Simulation summary

LAK on r²SCAN geometries predicts that an O atom (bonded to 1 In and 3 Ga; 2.39 Å from the defect) at interstitial H (charge -1; as H on metal; nearest metals Ga at 1.6 Å, Ga at 2.6 Å, In at 2.7 Å, Zn at 2.9 Å and Ga at 3.0 Å) in InGaZnO4 in the amorphous state (remark: such values missed their lab check; a learned potential made the glass; usually not the lowest form at this charge) has a quadrupole coupling C_Q of ¹⁷O of -1.64 MHz.